With GGA-PBE, we obtain for CuTiCsAs₂ in No. 119 a heat of formation of -0.6 eV atom⁻¹.
With r²SCAN, we obtain for Be₃ZnSe₄ in No. 215 a cell volume per atom of 19 A^3/atom.
Calculations on GaTeI in Pnnm with r²SCAN+D4 yield a cell volume per atom of 35 A^3/atom.
With HSE, we obtain for Ti₆K₂O₁₃ in No. 12 a computed energy band gap of 4.5 eV.
Calculations on spinel CdY₂Se₄ with HSE yield a computed energy band gap of 1.5 eV.
Calculations on SnMn₂SeS₃ in No. 38 (element: Mn) with r²SCAN+U (U by linear response) yield a r²SCAN+U bandgap Eg (U from r²SCAN linear response, no V) of 0.83 eV.
With HSE06+D3, we obtain for InBiTeSe₂ in No. 156 a cell volume per atom of 27 A^3/atom.
With r²SCAN+rVV10, we obtain for SnLi₂GeS₄ in No. 121 a net magnetization of 0.0 Bohr magnetons per atom.
Calculations on HgCuBiS₃ in No. 7 with r²SCAN with spin-orbit coupling yield a fraction of the CBM spin texture along a single axis (r2SCAN) of 66 %, a r2SCAN spin splitting at the conduction band minimum of 69 meV, a proportion of spin along one axis at the top of the valence band (r2SCAN meta-GGA) of 85 %, a VBM spin splitting (r2SCAN) of 19 meV and a split-off energy Δ0 at the VBM in r²SCAN of 0.185 eV.
Calculations on Bi₂SeS₂ in No. 164 with r²SCAN+rVV10 yield a net magnetization of 0.0 Bohr magnetons per atom.
With r²SCAN, we obtain for ScLi₃Br₆ in No. 12 a static εr of 12.
With an optimally tuned hybrid (PBE-based, with a spin-orbit correction), we obtain for Li2SrTa2O7 in I4/mmm a computed Eg,dir − Eg,fund (OT hybrid functional) of 0.40 eV.
With r²SCAN, we obtain for Ag₂TbSi₂ in No. 139 (remark: 4f levels left out) a computed energy band gap of 0.0 eV.
Calculations on GaGeS in No. 166 with HSE06 with spin-orbit coupling yield an Eg,dir − Eg (HSE06+SOC) of 0.00 eV and a HSE06 energy gap without minus with spin-orbit interaction of 0.11 eV.
Calculations on CaNiF6 in R-3m (temperature: 300) with PET-OMat, anharmonic (SCPH) (on a structure that the potential relaxed and DFT didn't) yield a static ω_min in the supercell (SCPH, ML potential, T = 300 K) of -30 cm^-1, a static frequency of the softest cell-doubling mode at room temperature (SCPH, machine-learned potential) of 26 cm^-1 and an anharmonicity measure σ^A at room temperature (SCPH, MLIP) of 0.29.
Calculations on TeO₂ in No. 62 with G0W0 with spin-orbit coupling yield a computed energy band gap of 4.4 eV. In experiments on TeO2 (amorphous), the optical gap is 3.37 eV.
With r²SCAN, we obtain for silver subfluoride (Ag2F) in P-3m1 a heat of formation of -0.8 eV atom⁻¹. Measurements on Ag2F (P-3m1) find a formation enthalpy of -212 kJ/mol.
With r²SCAN+D4, we obtain for LaSbTe4 in P4mm a heat of formation of -0.8 eV atom⁻¹.
Calculations on Rh₂Li₃H₆ in No. 139 with r²SCAN yield a cell volume per atom of 8 A^3/atom.
Calculations on AlScSe₃ in No. 160 with r²SCAN+rVV10 yield a static εr of 11.
Calculations on KNaI₂O₆ in No. 14 with r²SCAN yield a net magnetization of 0.0 Bohr magnetons per atom.
Calculations on NbSBr₃ in No. 176 with r²SCAN+D4 yield a computed Kane energy at the minimum direct band gap of 1.18 eV.
With r²SCAN, we obtain for InFeLi₂O₄ in No. 25 a cell volume per atom of 12 A^3/atom.
Calculations on HgZn3 in Pnma with r²SCAN yield a cell volume per atom of 18 A^3/atom.
Calculations on TiSr₂GeO₆ in No. 123 with HSE yield a computed energy band gap of 3.3 eV.
Calculations on tetragonal ReTlO₄ with HSE yield a computed energy band gap of 4.1 eV.
With r²SCAN, we obtain for Mg7Zn2Te3O18 in C2/c a net magnetization of 0.0 Bohr magnetons per atom.
Calculations on HfAl₃ZnN₅ in No. 160 with HSE yield a computed energy band gap of 0.8 eV.
With r²SCAN, from the optical spectrum, we obtain for Nb5GaSn2 in I4/mcm a free-carrier plasma frequency ωp of 2.93 eV.
Calculations on Hf₂BTe MAX phase with anisotropic Eliashberg theory in PBEsol yield a Tc obtained by solving the anisotropic Eliashberg equations of 0.9 K.
Calculations on Cr₂NiS₄ in No. 12 with r²SCAN+rVV10 yield an electron density-of-states effective mass of 1.07 m₀, a m*e along the lightest axis of 0.44 m₀, a heaviest principal electron mass of 2.02 m₀, a vertical energy gap from the conduction band edge to the next band up of 1.19 eV, a valence-band DOS effective mass of 1.45 m₀ and a hole effective mass in the lightest direction of 0.27 m₀.
With r²SCAN, we obtain for Li2O2 in P-62m a density of 2.37 g/cm³, an E_compound − E_competing phases of 14 meV per atom and a cohesive energy (E_coh) of 3.72 eV atom⁻¹. Experiment gives Li2O2 (P63/mmc) a density of 2.26 g/cm³.